Q: What does r²SCAN+rVV10 give for a bilayer of GaSe-type Ga2SSe (S-Ga-Ga-Se from the bottom) on HfS2 in AbC AbbA stacking (atomic planes listed from the bottom, A/B/C for anions, layers strained to share one in-plane unit cell) (remark: not checked against measurements)?
A: The VBM relative to the vacuum level above (at 0.17 of the way from Γ to K) is -6.073 eV, the contribution of layer 1 from the bottom to the valence band maximum is 13 %, the contribution of layer 2 from the bottom to the valence band maximum is 87 %, the energy of the conduction band bottom at M with the top-side vacuum level set to zero is -4.879 eV, the share of the CBM partial charge density in layer 1 from the bottom is 99 % and the share of the CBM partial charge density in layer 2 from the bottom is 1 %.

Task: estimate the r²SCAN+rVV10//rev-vdW-DF2 result for CHCHN* → C2H2* + N* on the Al-terminated Ni2Al3(10-11) surface (remark: the same calculation in rev-vdW-DF2 missed its lab check; the surface itself rearranges; a much lower path may exist).
Answer: activation energy (E_a) relative to the adsorbed reactant state 1.31 eV

Q: What does RPBE//rev-vdW-DF2 give for AlClI3* → AlI3* + Cl* on the Al-terminated D0₂₃ ZrAl3(110) surface (remark: an earlier saddle may be higher)?
A: The activation energy (E_a) relative to the adsorbed reactant state is 0.90 eV.

Q: What does G0W0@ωB97X-D3(BJ)//ωB97X-D3(BJ) give for gaseous IrO2F (name: fluorodioxoiridium) (remark: not checked against measurements)?
A: The binding energy of the occupied level numbered 1 from the HOMO, degenerate sets counted once is 10.9 eV, the binding energy of the occupied level numbered 2 from the HOMO, degenerate sets counted once is 11.6 eV, the binding energy of the occupied level numbered 3 from the HOMO, degenerate sets counted once is 13.6 eV, the binding energy of the occupied level numbered 4 from the HOMO, degenerate sets counted once is 14.2 eV, the binding energy of the occupied level numbered 5 from the HOMO, degenerate sets counted once is 14.9 eV and the binding energy of the occupied level numbered 6 from the HOMO, degenerate sets counted once is 16.1 eV.

Task: estimate the r²SCAN with HSE06 band edges result for W_i in ζ-Nb2O5 (at the chemical-potential limit giving the lowest formation energy, Δμ(W) = -0.05 eV (elemental reference)) (remark: a lower state may be missing; an unsure finite-size correction; not checked against measurements).
Answer: energy of formation for net charge +5 with the electron chemical potential at the VBM -14.58 eV

Task: estimate the r²SCAN with a full core hole result for the O atom (of those within 4 Å) whose 1s level changes most at an O vacancy (charge 0) in amorphous InGaZnO_x (In/Ga/Zn molar ratio 1/3/6) (remark: such values missed their lab check; a learned potential made the glass; some sites may ionize in a larger cell; some sites include a lasting rearrangement of the glass).
Answer: 1σ dispersion of the change in X-ray absorption centroid position at the oxygen K edge over 33 sites 0.14 eV, shift of the intensity-weighted mean energy of the oxygen K-edge absorption from the same atom's defect-free value, averaged across the 3 sites where the absorber is bound to 1 Ga and 2 Zn -0.08 eV, shift of the intensity-weighted mean energy of the oxygen K-edge absorption from the same atom's defect-free value, averaged across the 9 sites where the absorber is bound to 1 Ga and 3 Zn -0.01 eV, mean change in the first moment of the O K-edge absorption spectrum of each atom on introducing the defect, over the 5 O atoms bonded to 1 In, 1 Ga and 2 Zn -0.15 eV and shift of the intensity-weighted mean energy of the oxygen K-edge absorption from the same atom's defect-free value, averaged across the 3 sites where the absorber is bound to 1 In and 3 Zn -0.08 eV

Task: estimate the r²SCAN on HSE06 geometries result for Cu_Ge in diamond-cubic Ge [Fd-3m] (at the measured lattice, charge -1, spin 1, about C3v symmetry, nucleus: Ge with 4 Ge at 2.45 to 2.46 Å, 6.15 Å from the atom with the most spin, mean of 6 alike) (remark: the ground state is unsure; probably depends on the cell's size; sensitive to the k-mesh).
Answer: Voronoi spin population of the atom 0.033 electrons

Q: What does DFT (r2SCAN) give for the Cl_Te-H_i complex in sphalerite-type CdTe (charge 0, Cs symmetry, atom: the defect's H, with 2 Cd as neighbours)?
A: The Cd–H–Cd bond angle is 174 deg.

Task: estimate the r²SCAN+rVV10 result for Bi on Zn's site in MgZnSe2 [P-4m2] (an ordered alloy).
Answer: net atomic charge of Bi from Bader analysis, defect charge state +1 1.13 e and net atomic charge of Bi from Bader analysis, defect charge state -1 0.27 e

Q: What does r²SCAN ΔSCF give for the Be_Ga-V_N complex in wurtzite GaN [P63mc] (charge 0, atom: Be with 3 N at 1.70 Å, part of the defect) (remark: such values missed their lab check, which had only other elements; functionals differ on Be's initial-state shifts)?
A: The initial-state term of ΔE_B(Be 1s) (reference: Be on the Ga site, defect charge -1) is 0.47 eV and the final-state component of the Be 1s CLS (vs. Be_Ga with q = -1) is 0.23 eV.

Q: What does r²SCAN+rVV10 give for the etch step *Zr + *OH + HI(g) → *Zr-I + H2O(g) (HI turning OH into H2O) on hydroxylated monoclinic ZrO2(-111) with terminal OH at 2.3, bridging OH at 2.3 and H2O at 2.3 per nm² (1.33 nm² slab model)?
A: The highest occupied level of the slab relative to the vacuum level before reaction is -6.65 eV, the slab LUMO energy vs. vacuum before the reaction step is -2.17 eV, the slab HOMO energy vs. vacuum after reaction, with any gas-phase product removed is -6.25 eV and the position of the slab's lowest empty electronic level after the step and loss of any gaseous product (vacuum level set to zero) is -2.60 eV.

Task: estimate the r²SCAN on HSE06 geometries result for the Al_Hf-N_O complex in ordered Hf0.5Zr0.5O2 [Pc] (polar orthorhombic phase, Hf and Zr in alternate (001) planes, charge +3, spin 1/2, on the O site with 2 Hf and 1 Zr at a mean 2.11 Å, about C1 symmetry, nucleus: O with 1 N at 1.32 Å, 1 Hf at 2.16 Å and 1 Zr at 2.54 Å, 1.32 Å from the atom with the most spin) (remark: in a test radical the isotropic part was over 25% off the all-electron value).
Answer: isotropic ¹⁷O hyperfine constant A_iso -33.5 MHz and anisotropic part b of the ¹⁷O hyperfine interaction (A∥ = a_iso + 2b) -40.5 MHz

Task: estimate the DFT (PBEsol) result for Si-substituted Pbca Hf0.25Zr0.75O2 (antipolar orthorhombic), Si/(all cations) = 3.12% (fully relaxed, single Zr24Hf7SiO64 SQS) (remark: not checked against measurements).
Answer: shortest cell edge in the pseudocubic setting 5.004 angstrom, intermediate axis length of the pseudocubic unit cell 5.064 angstrom and length of the longest pseudocubic cell edge 5.224 angstrom

Q: What does DFT (r2SCAN) give for the P_Si-O_i complex in beta-Si3N4 (spin magnetic moments of 0 and 1 μB in charge states +1 and 0, respectively, metastable in charge state 0) (remark: the pair isn't bound at some charges; such values missed their lab check)?
A: The relaxation energy in charge state +1, from the equilibrium geometry of charge state 0 is 1.82 eV, the Huang–Rhys factor on the q = +1 potential energy surface, starting from the q = 0 structure is 30, the effective phonon frequency ħΩ for charge state +1 in the +1/0 configuration coordinate diagram is 58 meV, the relaxation energy in charge state 0, from the equilibrium geometry of charge state +1 is 1.30 eV, the Huang–Rhys factor on the q = 0 potential energy surface, starting from the q = +1 structure is 21 and the effective phonon frequency ħΩ for charge state 0 in the +1/0 configuration coordinate diagram is 57 meV.

Task: estimate the LC-ωPBE-D3(BJ)/SMD//B3LYP-D4 result for the reaction of Hf(OH)3(OHfF2(OH)) with H2O in water to yield HfF2(OH)2 and Hf(OH)4 (undissociated solutes at 1 mol L⁻¹ in pure water, no explicit solvent molecules) (remark: checked against only a few measurements).
Answer: Gibbs free energy of reaction at 25 °C 3.9 kJ/mol

Q: What does r²SCAN + Landauer transport give for the B impurity in a Σ3 [1-10](112) symmetric tilt boundary of FCC Cu (interstitial site, solute coverage 3.19 atoms/nm²) (remark: this method missed its lab check on pure metals' clean boundaries; the solute changed the boundary's structure; may not be converged)?
A: The Δγ_GB (specific resistance change from the clean GB) is 0.151 fΩ m², the area-normalized resistance is 0.256 fΩ m², the mean electron reflection probability is 22.4 % and the area-normalized Landauer conductance is 0.8745 ×10¹⁵ S/m².